DFT results

* LaCl3(10-10) surface, reaction La* + 3 Cl* + 2 NH3(g) → La vacancy + LaCl3(NH3)2(g) at a top La atom (originally bonded to 8 Cl), 1.96 nm² cell: r2SCAN+rVV10 (remark: not checked against measurements) energy of the overall reaction per atom removed 2.63 eV
* glassy InGaZnO4, O atom (bonded to 2 Ga and 1 Zn; 3.66 Å from the defect) at an O vacancy holding one H (charge -1; as H on metal; the missing O was bonded to 1 In and 2 Zn; nearest metals Zn at 1.9 Å, In at 2.2 Å, Zn at 2.4 Å, Ga at 3.0 Å and Zn at 3.5 Å): HSE06 on r2SCAN geometries (remark: such values missed their lab check; a learned potential made the glass; metals trap two of the electrons, and in HSE06 such forms are almost never as stable as charge +1) nuclear quadrupole coupling constant C_Q of ¹⁷O 6.28 MHz
* iridium, Al_Ir: GGA-PBEsol (remark: this method missed its lab check) Ω_rel -0.5 Å^3, dE_f/dε for biaxial strain in the (111) plane, tension positive 19 meV/%, strain derivative of the defect formation energy under uniaxial tension along [100] 6 meV/%
* polar orthorhombic Hf0.5Zr0.5O2 (space group 29) with cation-site Gd at 12.5% and compensating O vacancies on 3.12% of the O sublattice, (111) film at -2% biaxial strain, one quasi-random Hf14Zr14Gd4O62 cell, single domain, axis 1 the long one and 3 along the polarization as counted from fluorite: r²SCAN (remark: not checked against measurements) C11 363 GPa, C22 390 GPa, C33 393 GPa, C23 142 GPa, C13 132 GPa, C12 155 GPa
* elementary step Al(CH3)3Cl* + * → Al(CH3)2Cl* + CH3* on Al-terminated Al3Ti(110): optB88-vdW//rev-vdW-DF2 (remark: this method puts whole depositions too far uphill; an adsorbate has partly split) ΔE of reaction with adsorbates at infinite separation -0.21 eV
* isolated neutral H–Ne diatomic system, lowest electronic state found, head-on collision, by centre-of-mass energy: scalar-relativistic Hartree-Fock (remark: not checked against measurements) turning-point distance for a collision energy of 1000 eV 0.0887 angstrom
* layer of adsorbed C5H5 on a Mo(321) slab, 1.11 nm² cell: optB88-vdW//rev-vdW-DF2 (remark: not checked against measurements; a forced packing, past saturation) adsorbate formation energy averaged over the layer, 4.5 nm⁻², with chemical potentials set by CH4(g) and H2(g) 4.51 eV, adsorbate formation energy averaged over the layer, 5.4 nm⁻², with chemical potentials set by CH4(g) and H2(g) 5.03 eV
* a-SiCN:H with 39 at.% H (modeled as Si36N22C28H54), reaction Si-H + H2 → Si-H + H2 of one molecule with one Si-H bond, at the bond with the lowest transition state found: r2SCAN on r2SCAN+rVV10 geometries (remark: barely checked against measurements; the glass is a bond-switching model; probably about 0.2 eV too low, to judge by coupled cluster on molecules) energy barrier relative to the most stable pre-reaction complex at the bond 1.61 eV